PBEsol on HSE06 geometries run on HfO₂ with an interfacial layer of SiO₂ on Si₀.₇₅Ge₀.₂₅(001) strained to match silicon, interstitial H (charge 0; spin moment 1 μB; 1.4 Å into the amorphous SiO2 from the Si0.75Ge0.25/SiO2 interface at the channel's upper face; nearest its centre are H at 0.0 Å, Si at 1.5 Å and O at 2.5 Å) in a stack (remark: atoms' shifts narrowly missed their lab check; one small model of the interface; the alloy is an ordered stand-in) finished: initial-state Hf 4f binding-energy shift caused by the defect (one atom 4.2 Å from the defect's centre) = 0.00 eV
LAK on r²SCAN geometries run on amorphous InGaZnO_x (In/Ga/Zn molar ratio 1/3/6), O atom (bonded to 1 Ga and 2 Zn; 3.01 Å from the defect) at an O vacancy (charge +2; the missing O was bonded to 1 Ga and 3 Zn; nearest metals Zn at 2.3 Å, Zn at 2.5 Å, Zn at 2.6 Å, Ga at 2.8 Å and Zn at 3.2 Å) (remark: such values missed their lab check; a learned potential made the glass; includes a lasting rearrangement of the glass) finished: quadrupole coupling C_Q of ¹⁷O = 4.05 MHz
r²SCAN+rVV10//rev-vdW-DF2 run on scission of surface-bound CHCCH into surface-bound CHC and CH on Ir(100) (remark: not checked against measurements) finished: reaction energy (each species adsorbed separately) = -0.91 eV
ωB97M-V//r²SCAN+rVV10 run on β-phase Si₃N₄(0001) with mixed surface termination, 6.0 NH₂ plus 6.0 NH per nm², etch step (*N)2SiF2 + HCl(g) → (*N)SiClF2 + *NH (HCl breaking the Si-N back bond; once the site has reacted with 1 HF; the site also has a dative bond to *NH2), 1.50 nm² supercell (remark: r2SCAN+rVV10 missed its lab check on barriers; a higher saddle may lie on the way; a lower path may exist) finished: activation barrier (from the adsorbed state) = 2.90 eV, transition-state energy (relative to the separated reactants) = 1.99 eV, reverse barrier = 1.82 eV
optB88-vdW//rev-vdW-DF2 run on TiCl₂(a) → TiCl(a) + Cl(a) on Ti₅Si₃(0001)-Si/Ti (remark: the same calculation in rev-vdW-DF2 missed its lab check; the program warned about an electronic state) finished: activation barrier from the adsorbed reactant = 0.33 eV
GGA-PBEsol run on amorphous SiO₂ surface model (OH coverage = 4.1 nm⁻²), band of the Si-O stretch of O bonded to Hf and Si (mixed with the Si-O stretch of OH bonded to Si; one mode per cell) at the reacting site before the step O-H* + O-Hf(C5H5)(NMe2)2* → (O)2Hf(C5H5)(NMe2)* + HNMe2 (earlier: HfCp(NMe2)3 binds at O-H and loses NMe2 as HNMe2), 1.5 nm² surface cell (remark: not checked against measurements; one small patch, and a learned potential made the glass; rough, from few k-points) finished: infrared intensity (per cell, summed over both in-plane directions) = 280 km/mol
r²SCAN on HSE06 geometries run on sinoite (Si₂N₂O), complex formed by a boron substitutional on silicon and a phosphorus substitutional on silicon (B(Si)–P(Si)), charge +1, spin 1/2, about C1 symmetry, nucleus: B with 1 O at 1.43 Å and 3 N at 1.54 to 1.66 Å, part of the defect, 1.66 Å from the atom with the most spin (remark: not fully relaxed) finished: quadrupole coupling eQVzz/h of ¹¹B = -1.00 MHz, net spin on the atom (in its Voronoi cell) = -0.014 electrons
ωB97X-D3(BJ) run on the gas-phase ligand exchange IrCl3 + SiH2I2 → IrCl2I + SiH2ClI finished: Ir-I distance (new bond in the first product) = 2.47 Å, Ir-I Mayer bond order (new bond in the first product) = 1.21, Hirshfeld charge on the Ir in the first product = 0.20 e, Si-Cl distance (new bond in the second product) = 2.04 Å, Si-Cl Mayer bond order (new bond in the second product) = 1.18, Hirshfeld charge on the Si in the second product = 0.30 e
GGA-PBEsol run on La-doped tetragonal (P42/nmc) Hf₀.₇₅Zr₀.₂₅O₂ with La on 6.25% of cation sites and compensating vacancies on 1.56% of O sites, fully relaxed Hf₂₃Zr₇La₂O₆₃ supercell, one special quasi-random structure (remark: the same calculation in r2SCAN+rVV10 missed its lab check; the tetragonal cell is distorted, and is tetragonal only on average) finished: energy relative to the polar Pca21 phase = 25.7 meV per formula unit
HSE run on wurtzite AlN in P6₃mc, complex formed by a calcium substitutional on aluminum and a titanium substitutional on aluminum (Ca(Al)–Ti(Al)), charge -1, spin 1/2, about Cs symmetry, nucleus: Al with 4 N at 1.86 to 1.90 Å, 3.12 Å from the atom with the most spin, mean of 2 alike finished: quadrupole coupling eQVzz/h of ²⁷Al = -2.61 MHz, field-gradient asymmetry η = 0.57, net spin on the atom (in its Voronoi cell) = 0.007 electrons, net s spin on the atom (in its PAW sphere) = 0.001 electrons, net p spin on the atom (in its PAW sphere) = 0.002 electrons, net d spin on the atom (in its PAW sphere) = 0.001 electrons
LAK on r²SCAN geometries run on amorphous In-Ga-O with In:Ga = 1:2, O atom (neighbours Ga at 1.79 Å (which has 4 O), Ga at 1.91 Å (5 O), In at 2.11 Å (5 O), In at 2.51 Å (6 O); 2.61 Å from the defect) at interstitial H (charge -1; as H on metal; nearest metals Ga at 1.6 Å, In at 2.5 Å, Ga at 2.7 Å, Ga at 2.8 Å and In at 3.5 Å) (remark: such values missed their lab check; a learned potential made the glass; usually not the lowest form at this charge; includes a lasting rearrangement of the glass) finished: quadrupole coupling C_Q of ¹⁷O = 2.81 MHz, field-gradient asymmetry η = 0.77
PBE0-D3(BJ)//ωB97X-D3(BJ) run on gas-phase ion-pair formation e⁻ + Nb(O)H(OiPr)2 → NbH(OiPr)2⁺ + O⁻ + e⁻ (remark: not checked against measurements) finished: thermochemical threshold energy at 0 K = 12.38 eV
HSE06-D3(BJ)//r²SCAN+rVV10 run on adsorbate-free Ge(100) reconstructed p(2×2) with buckled dimers, reaction BCl3 → BCl2* + Cl* (dissociative adsorption), 1.28 nm² supercell (remark: r2SCAN+rVV10 missed its lab check on barriers; a barrierless path may exist) finished: activation barrier (from the adsorbed state) = 0.01 eV, transition-state energy (relative to the separated reactants) = -1.07 eV, reverse barrier = 0.32 eV
G0W0@ωB97X-D3(BJ)//ωB97X-D3(BJ) run on gaseous Ru(cod)(CO)2, name: dicarbonyl(1,5-cyclooctadiene)ruthenium (remark: not checked against measurements) finished: binding energy of occupied level 13 (counted from the highest, with levels of like energy grouped) = 14.7 eV, binding energy of occupied level 14 (counted from the highest, with levels of like energy grouped) = 14.8 eV, binding energy of occupied level 15 (counted from the highest, with levels of like energy grouped) = 15.0 eV, binding energy of occupied level 16 (counted from the highest, with levels of like energy grouped) = 15.2 eV, binding energy of occupied level 17 (counted from the highest, with levels of like energy grouped) = 15.6 eV, binding energy of occupied level 18 (counted from the highest, with levels of like energy grouped) = 15.7 eV
r²SCAN with half a core hole run on amorphous Ga-Zn oxide (Ga:Zn = 2:1), O atom (neighbours Ga at 1.81 Å (which has 4 O), Ga at 1.85 Å (4 O), Zn at 1.93 Å (4 O)), defect-free, quenched sample 1, 1 eV broadening, energy scale calibrated to ZnO's measured peak (remark: not checked against measurements; a learned potential made the glass) finished: peak cross-section of the O K-edge absorption (1st of 2 peaks) = 1.47 Mb, peak cross-section of the O K-edge absorption (2nd of 2 peaks) = 0.54 Mb
RPBE at r²SCAN's lattice run on cubic Y₂O₃ in Ia3̄, complex formed by a calcium substitutional on yttrium and a hydrogen interstitial defect (Ca(Y)–Hᵢ), charge 0, C1 symmetry, local vibrational mode: the 2nd highest of 3, a bend or wag of H across its bond to O finished: harmonic wavenumber = 939 cm-1
transition-state theory on rev-vdW-DF2//r²SCAN+rVV10 run on otherwise clean (101̄0)-oriented GaN surface, reaction CH3* + H* → CH4(g) (recombinative desorption) at two bonded surface atoms (In-CH3 and N-H), 1.32 nm² supercell (remark: r2SCAN+rVV10 missed its lab check on barriers) finished: log10 of the rate constant of crossing the barrier in s⁻¹ (700 °C) = 0.2, log10 of the rate constant of crossing the barrier in s⁻¹ (900 °C) = 2.4, log10 of the rate constant of crossing the barrier in s⁻¹ (1100 °C) = 3.9
ωB97X-D3(BJ) run on the transition state of the gas-phase reaction MoO2(acac)2 + SiH(NH2)3 → MoH(O)(OSi(NH2)3)(acac)2, singlet path; second reactant: a molecular model of a hydride on nitride; surface modeled: silicon nitride; acac: acetylacetonate finished: magnitude of the imaginary frequency = 179 cm-1, Mo-Si distance (additional bond between the two reactants) = 2.89 Å, Mo-Si Mayer bond order (additional bond between the two reactants) = 0.25, total Hirshfeld charge on the first reactant's atoms = 0.00 e
harmonic transition-state theory on optB88-vdW//rev-vdW-DF2 run on reaction Ru(cyclo[C(CHCH3)CHCHCHCH])* → Ru* + cyclo[C(CHCH3)CHCHCHCH]* on Ru/Si-terminated CsCl-type RuSi(110) precovered with 12.3 Si per nm², supercell area of 0.97 nm² (remark: the same calculation in rev-vdW-DF2 missed its lab check on clean surfaces' barriers; the surface itself rearranges) finished: log10 of the forward rate constant in s⁻¹ (200 °C) = -1.8, log10 of the forward rate constant in s⁻¹ (300 °C) = 1.0, log10 of the forward rate constant in s⁻¹ (400 °C) = 3.0, log10 of the backward rate constant in s⁻¹ (300 °C, per site at unit coverages) = 0.5
DD-PBE0 on HSE06 geometries run on sapphire (Al₂O₃), complex formed by a calcium substitutional on aluminum and a vacant aluminum site (Ca(Al)–Va(Al)), charge -3, spin 1/2, about C1 symmetry, nucleus: Al with 6 O at 1.82 to 1.97 Å, 3.86 Å from the atom with the most spin (remark: the sign means little, as η is near 1) finished: quadrupole coupling eQVzz/h of ²⁷Al = -2.61 MHz
a collision-limit estimate on PBE0-D3(BJ) run on the gas-phase reaction LaCp2(NMe2) → LaCp2 + NMe2 (remark: not checked against measurements) finished: log10 of an upper bound on the high-pressure rate constant in s⁻¹ (200 °C) = -15.4, log10 of an upper bound on the high-pressure rate constant in s⁻¹ (300 °C) = -9.2, log10 of an upper bound on the high-pressure rate constant in s⁻¹ (400 °C) = -4.8
HISS run on hexagonal La₂O₃ in P3̄m1, silicon substitutional on lanthanum (Si(La)), M_tot = 1 μ_B at q = 0, M_tot = 0 μ_B at q = -1, metastable state at q = -1 (remark: one charge is never the lowest (negative U); depends on the cell's size; from an extrapolated curve; such barriers missed their lab check, and real ones can be far lower) finished: classical capture barrier from the configuration-coordinate curves (electron capture at charge 0) = 0.04 eV, Marcus capture barrier (electron capture at charge 0) = 0.05 eV
r²SCAN+rVV10 run on w-GaN with 2.08% P on the anion sublattice, Ga₄₈PN₄₇ supercell, cell relaxed to zero stress, no domain walls finished: clamped-ion piezoelectric constant e33 = -0.87 C/m², internal-strain part of the piezoelectric constant e33 = 1.62 C/m², clamped-ion elastic constant C33 = 457 GPa
r²SCAN run on V_O–H complex near the o-Hf₀.₅Zr₀.₅O₂(100)/a-SiO₂ interface, within orthorhombic-phase Hf₀.₅Zr₀.₅O₂ at a distance of 3.0 Å from interface 1 (remark: one site in one model; a nearby site is lower; a lower state of another sort isn't counted; not checked against measurements) finished: passivation reaction energy (negative if exothermic) exchanging atoms with H2 molecules (Fermi level at mid-gap of orthorhombic Hf0.5Zr0.5O2) = -0.29 eV